Calculated properties

Within DFT (LDA), Pca21-phase ZrO2 doped with 6.25% Y and 3.12% Ce (cation-site basis) and containing 1.56% compensating O vacancies (O-site basis) (no applied stress, Zr29Y2CeO63 quasirandom supercell (one configuration), homogeneous reversal via polar-spacer layer interchange) (remark: the same calculation in r2SCAN+rVV10 missed its lab check; real films switch at far lower fields) is found to have an E_c,int from the path's maximum slope, forward direction of 8.4 MV/cm and a homogeneous-switching coercive field from the path's steepest slope, backward of 6.3 MV/cm.
Within DFT-r2SCAN, polar orthorhombic (Pca21) Hf0.5Zr0.5O2 with Ge on 6.25% of the cation sites ((111) film, -2% biaxial strain, Hf15Zr15Ge2O64 SQS cell, homogeneous polarization switching via Pbcm with O crossing the cation planes) (remark: the same calculation in r2SCAN+rVV10 missed its lab check; real films switch at far lower fields) is found to have an E_c,int from the path's maximum slope, forward direction of 18.1 MV/cm and a homogeneous-switching coercive field from the path's steepest slope, backward of 17.6 MV/cm.
Within DFT-r2SCAN, polar orthorhombic (Pca21) HfO2 with Y on 3.12% of the cation sites and Ta on 3.12% of the cation sites (cell relaxed to zero stress, single Hf30YTaO64 SQS, all units switched together via the tetragonal structure) (remark: the same calculation in r2SCAN+rVV10 missed its lab check; real films switch at far lower fields) is found to have an E_c,int from the path's maximum slope, forward direction of 18.0 MV/cm and a homogeneous-switching coercive field from the path's steepest slope, backward of 17.4 MV/cm.
Within DFT (LDA), polar orthorhombic (Pca21) HfO2 with La on 12.5% of the cation sites and W on 6.25% of the cation sites (stress-free, one quasi-random Hf26La4W2O64 cell, uniform polarization reversal with oxygen crossing the cation planes, through Pbcm) (remark: the same calculation in r2SCAN+rVV10 missed its lab check; real films switch at far lower fields) is found to have an E_c,int from the path's maximum slope, forward direction of 18.4 MV/cm and a homogeneous-switching coercive field from the path's steepest slope, backward of 19.9 MV/cm.
yttrium-doped ZrO2 in the polar Pca2_1 phase, Y on 6.25% of cation sites with compensating V_O on 1.56% of O sites (Zr30Y2O63 SQS (one configuration), (111) film strained biaxially by 0%, collective polarization reversal, o-t-o path) was studied in DFT-r2SCAN (remark: the same calculation in r2SCAN+rVV10 missed its lab check; real films switch at far lower fields), where its E_c,int from the path's maximum slope, forward direction equals 7.6 MV/cm and its homogeneous-switching coercive field from the path's steepest slope, backward equals 5.7 MV/cm.
Within DFT (LDA), magnesium-doped Hf0.5Zr0.5O2 in the polar Pca2_1 phase, Mg on 3.12% of cation sites with compensating V_O on 1.56% of O sites (Zr16Hf15MgO63 SQS (one configuration), (111) film strained biaxially by +2%, collective polarization reversal, o-t-o path) (remark: the same calculation in r2SCAN+rVV10 missed its lab check; real films switch at far lower fields) is found to have an E_c,int from the path's maximum slope, forward direction of 9.6 MV/cm and a homogeneous-switching coercive field from the path's steepest slope, backward of 5.8 MV/cm.
Within r2SCAN+rVV10, polar orthorhombic (Pca21) HfO2 (stress-free, uniform polarization reversal with oxygen crossing the cation planes, through Pbcm) (remark: this method missed its lab check; real films switch at far lower fields) is found to have an E_c,int from the path's maximum slope, forward direction of 17.5 MV/cm and a homogeneous-switching coercive field from the path's steepest slope, backward of 17.5 MV/cm.
scandium-doped HfO2 in the polar Pca2_1 phase, Sc on 6.25% of cation sites with compensating V_O on 1.56% of O sites (cell relaxed to zero stress, single Hf30Sc2O63 SQS, all units switched together via the tetragonal structure) was studied in r2SCAN+rVV10 (remark: this method missed its lab check; real films switch at far lower fields), where its E_c,int from the path's maximum slope, forward direction equals 16.3 MV/cm and its homogeneous-switching coercive field from the path's steepest slope, backward equals 15.6 MV/cm.
Within DFT-PBEsol, polar orthorhombic (Pca21) HfO2 with Zr on 25% of the cation sites (cell relaxed to zero stress, single Hf24Zr8O64 SQS, all units switched together via the tetragonal structure) (remark: the same calculation in r2SCAN+rVV10 missed its lab check; real films switch at far lower fields) is found to have an E_c,int from the path's maximum slope, forward direction of 16.4 MV/cm and a homogeneous-switching coercive field from the path's steepest slope, backward of 16.2 MV/cm.
polar Pca2₁ ZrO2 with cation-site Sc and anion-site F fractions of 3.12% and 1.56% respectively (cell relaxed to zero stress, single Zr31ScO63F SQS, all units switched together via the tetragonal structure) was studied in r2SCAN+rVV10 (remark: this method missed its lab check; real films switch at far lower fields), where its E_c,int from the path's maximum slope, forward direction equals 11.4 MV/cm and its homogeneous-switching coercive field from the path's steepest slope, backward equals 10.6 MV/cm.
wurtzite Al0.75Sc0.25N doped with 8.33% Lu on the cation sites (0 GPa, one Al32Sc12Lu4N48 quasirandom supercell, spatially uniform +P to −P switching through P6_3/mmc) was studied in DFT-PBEsol (remark: the same calculation in r2SCAN+rVV10 missed its lab check; real films switch at far lower fields), where its E_c,int from the path's maximum slope, forward direction equals 11.7 MV/cm and its homogeneous-switching coercive field from the path's steepest slope, backward equals 10.5 MV/cm.
Within r2SCAN+rVV10, wurtzite GaN doped with 25% Sc on the cation sites (ε = -2% (biaxial), (0001) film, Ga36Sc12N48 SQS supercell, collective wurtzite-to-wurtzite inversion via the layered-hexagonal geometry) (remark: this method missed its lab check; real films switch at far lower fields) is found to have an E_c,int from the path's maximum slope, forward direction of 38.4 MV/cm and a homogeneous-switching coercive field from the path's steepest slope, backward of 39.3 MV/cm.
Within DFT (LDA), polar o-phase ZrO2 (Pca2_1) doped with La on 6.25% of cation sites, with 1.56% of the O sites vacant for charge compensation and a further 1.56% vacant uncompensated (no applied stress, Zr30La2O62 quasirandom supercell (one configuration), homogeneous reversal via polar-spacer layer interchange) (remark: the same calculation in r2SCAN+rVV10 missed its lab check; real films switch at far lower fields) is found to have an E_c,int from the path's maximum slope, forward direction of 7.0 MV/cm and a homogeneous-switching coercive field from the path's steepest slope, backward of 2.7 MV/cm.
Within DFT-PBEsol, polar orthorhombic (Pca21) ZrO2 with Ti on 6.25% of the cation sites (-2% biaxially strained (001) film, disorder represented by a single Zr30Ti2O64 SQS, concerted polarization flip, polar and spacer layers exchanging roles) (remark: the same calculation in r2SCAN+rVV10 missed its lab check; real films switch at far lower fields) is found to have an E_c,int from the path's maximum slope, forward direction of 11.7 MV/cm and a homogeneous-switching coercive field from the path's steepest slope, backward of 11.7 MV/cm.
calcium-doped HfO2 in the polar Pca2_1 phase, Ca on 3.12% of cation sites with compensating V_O on 1.56% of O sites (Hf31CaO63 SQS (one configuration), (111) film strained biaxially by +2%, collective polarization reversal, o-t-o path) was studied in DFT-PBEsol (remark: the same calculation in r2SCAN+rVV10 missed its lab check; the tetragonal structure is no minimum here, so the path may pass by others; real films switch at far lower fields), where its E_c,int from the path's maximum slope, forward direction equals 11.8 MV/cm and its homogeneous-switching coercive field from the path's steepest slope, backward equals 8.4 MV/cm.
wurtzite Zn0.67Mg0.33O with gallium substituted on 12.5% of cation sites and a compensating cation-vacancy concentration of 6.25% of cation sites (0 GPa, one Zn23Mg16Ga6O48 quasirandom supercell, spatially uniform +P to −P switching through P6_3/mmc) was studied in DFT-PBEsol (remark: the same calculation in r2SCAN+rVV10 missed its lab check; real films switch at far lower fields), where its E_c,int from the path's maximum slope, forward direction equals 7.6 MV/cm and its homogeneous-switching coercive field from the path's steepest slope, backward equals 5.8 MV/cm.
polar orthorhombic (Pca21) ZrO2 with Ga on 6.25% of the cation sites and Ta on 6.25% of the cation sites (stress-free, one quasi-random Zr28Ga2Ta2O64 cell, uniform polarization reversal with oxygen crossing the cation planes, through Pbcm) was studied in r2SCAN+rVV10 (remark: this method missed its lab check; real films switch at far lower fields), where its E_c,int from the path's maximum slope, forward direction equals 12.9 MV/cm and its homogeneous-switching coercive field from the path's steepest slope, backward equals 12.3 MV/cm.
Within r2SCAN+rVV10, Pca2_1 HfO2:Zr (25% of cation sites) with the dopants placed in successive adjacent cation planes perpendicular to the polar phase's c axis (free of stress, Hf24Zr8O64 per cell, coherent 180° polarization switching through the tetragonal (t) phase) (remark: this method missed its lab check; real films switch at far lower fields) is found to have an E_c,int from the path's maximum slope, forward direction of 17.2 MV/cm and a homogeneous-switching coercive field from the path's steepest slope, backward of 17.2 MV/cm.
Within r2SCAN+rVV10, aluminum-doped HfO2 in the polar Pca2_1 phase, Al on 6.25% of cation sites with compensating V_O on 1.56% of O sites (0% biaxially strained (111) film, disorder represented by a single Hf30Al2O63 SQS, concerted polarization flip, polar and spacer layers exchanging roles) (remark: this method missed its lab check; another path to the same state is lower; real films switch at far lower fields) is found to have an E_c,int from the path's maximum slope, forward direction of 11.8 MV/cm and a homogeneous-switching coercive field from the path's steepest slope, backward of 9.7 MV/cm.
Within DFT (LDA), wurtzite GaN with Lu on 8.33% of the cation sites ((0001) film at +2% biaxial strain, one quasi-random Ga44Lu4N48 cell, uniform polarization reversal through the layered hexagonal structure) (remark: the same calculation in r2SCAN+rVV10 missed its lab check; real films switch at far lower fields) is found to have an E_c,int from the path's maximum slope, forward direction of 33.7 MV/cm and a homogeneous-switching coercive field from the path's steepest slope, backward of 34.0 MV/cm.
Within DFT-PBEsol, wurtzite AlN doped with Sc (41.7% of all cation sites), with the dopants filling adjacent c-planes in sequence (zero stress, Al28Sc20N48 supercell, homogeneous polarization switching via the layered hexagonal phase) (remark: the same calculation in r2SCAN+rVV10 missed its lab check; real films switch at far lower fields) is found to have an E_c,int from the path's maximum slope, forward direction of 8.6 MV/cm and a homogeneous-switching coercive field from the path's steepest slope, backward of 8.6 MV/cm.
Within DFT-r2SCAN, wurtzite GaN doped with 33.3% Y on the cation sites (ε = +1% (biaxial), (0001) film, Ga32Y16N48 SQS supercell, collective wurtzite-to-wurtzite inversion via the layered-hexagonal geometry) (remark: the same calculation in r2SCAN+rVV10 missed its lab check; real films switch at far lower fields) is found to have an E_c,int from the path's maximum slope, forward direction of 26.0 MV/cm and a homogeneous-switching coercive field from the path's steepest slope, backward of 26.3 MV/cm.
polar Pca2₁ ZrO2 with cation-site Al and anion-site F fractions of 3.12% and 1.56% respectively (fully relaxed, one Zr31AlO63F SQS, uniform shift-across (SA) switching path through Pbcm, O passing through the cation planes) was studied in r2SCAN+rVV10 (remark: this method missed its lab check; real films switch at far lower fields), where its E_c,int from the path's maximum slope, forward direction equals 12.4 MV/cm and its homogeneous-switching coercive field from the path's steepest slope, backward equals 12.4 MV/cm.
polar orthorhombic (Pca21) ZrO2 with Lu on 3.12% of the cation sites and Nb on 3.12% of the cation sites (stress-free, one quasi-random Zr30LuNbO64 cell, uniform polarization reversal through the tetragonal structure) was studied in DFT-r2SCAN (remark: the same calculation in r2SCAN+rVV10 missed its lab check; real films switch at far lower fields), where its E_c,int from the path's maximum slope, forward direction equals 9.9 MV/cm and its homogeneous-switching coercive field from the path's steepest slope, backward equals 9.7 MV/cm.
barium-doped HfO2 in the polar Pca2_1 phase, Ba on 9.38% of cation sites with compensating V_O on 4.69% of O sites (cell relaxed to zero stress, single Hf29Ba3O61 SQS, all units switched together via the tetragonal structure) was studied in DFT-r2SCAN (remark: the same calculation in r2SCAN+rVV10 missed its lab check; a more distorted form of the stress-free polar phase is lower; the tetragonal structure is no minimum here, so the path may pass by others; real films switch at far lower fields), where its E_c,int from the path's maximum slope, forward direction equals 23.3 MV/cm and its homogeneous-switching coercive field from the path's steepest slope, backward equals 21.0 MV/cm.
calcium-doped Hf0.5Zr0.5O2 in the polar Pca2_1 phase, Ca on 3.12% of cation sites with compensating V_O on 1.56% of O sites ((001) film, +1% biaxial strain, Zr16Hf15CaO63 SQS cell, homogeneous polarization switching via Pbcm with O crossing the cation planes) was studied in DFT-PBEsol (remark: the same calculation in r2SCAN+rVV10 missed its lab check; real films switch at far lower fields), where its E_c,int from the path's maximum slope, forward direction equals 16.8 MV/cm and its homogeneous-switching coercive field from the path's steepest slope, backward equals 16.8 MV/cm.
Within DFT-PBEsol, scandium-doped ZrO2 in the polar Pca2_1 phase, Sc on 6.25% of cation sites with compensating V_O on 1.56% of O sites ((001) film, 0% biaxial strain, Zr30Sc2O63 SQS cell, homogeneous polarization switching via Pbcm with O crossing the cation planes) (remark: the same calculation in r2SCAN+rVV10 missed its lab check; real films switch at far lower fields) is found to have an E_c,int from the path's maximum slope, forward direction of 15.3 MV/cm and a homogeneous-switching coercive field from the path's steepest slope, backward of 15.1 MV/cm.
Within DFT-PBEsol, gadolinium-doped Hf0.5Zr0.5O2 in the polar Pca2_1 phase, Gd on 6.25% of cation sites with compensating V_O on 1.56% of O sites (Hf15Zr15Gd2O63 SQS (one configuration), (111) film strained biaxially by -1%, collective polarization reversal, o-t-o path) (remark: the same calculation in r2SCAN+rVV10 missed its lab check; the tetragonal structure is distorted; real films switch at far lower fields) is found to have an E_c,int from the path's maximum slope, forward direction of 10.1 MV/cm and a homogeneous-switching coercive field from the path's steepest slope, backward of 8.0 MV/cm.
Within r2SCAN+rVV10, polar orthorhombic (Pca21) ZrO2 with Ba on 3.12% of the cation sites and compensating vacancies on 1.56% of the O sites ((111) film at +1% biaxial strain, one quasi-random Zr31BaO63 cell, uniform polarization reversal with oxygen crossing the cation planes, through Pbcm) (remark: this method missed its lab check; real films switch at far lower fields) is found to have an E_c,int from the path's maximum slope, forward direction of 15.1 MV/cm and a homogeneous-switching coercive field from the path's steepest slope, backward of 14.0 MV/cm.
wurtzite GaN with In on 33.3% of the cation sites ((0001) film at -1% biaxial strain, one quasi-random Ga32In16N48 cell, uniform polarization reversal through the layered hexagonal structure) was studied in DFT-PBEsol (remark: the same calculation in r2SCAN+rVV10 missed its lab check; real films switch at far lower fields), where its E_c,int from the path's maximum slope, forward direction equals 43.4 MV/cm and its homogeneous-switching coercive field from the path's steepest slope, backward equals 43.4 MV/cm.
Within DFT-PBEsol, wurtzite AlN doped with 33.3% Sc on the cation sites (ε = 0% (biaxial), (0001) film, Al32Sc16N48 SQS supercell, collective wurtzite-to-wurtzite inversion via the layered-hexagonal geometry) (remark: the same calculation in r2SCAN+rVV10 missed its lab check; real films switch at far lower fields) is found to have an E_c,int from the path's maximum slope, forward direction of 18.9 MV/cm and a homogeneous-switching coercive field from the path's steepest slope, backward of 18.8 MV/cm.
gallium-doped Hf0.5Zr0.5O2 in the polar Pca2_1 phase, Ga on 6.25% of cation sites with compensating V_O on 1.56% of O sites (0% biaxially strained (111) film, disorder represented by a single Hf15Zr15Ga2O63 SQS, concerted polarization flip, polar and spacer layers exchanging roles) was studied in DFT-r2SCAN (remark: the same calculation in r2SCAN+rVV10 missed its lab check; real films switch at far lower fields), where its E_c,int from the path's maximum slope, forward direction equals 8.8 MV/cm and its homogeneous-switching coercive field from the path's steepest slope, backward equals 6.3 MV/cm.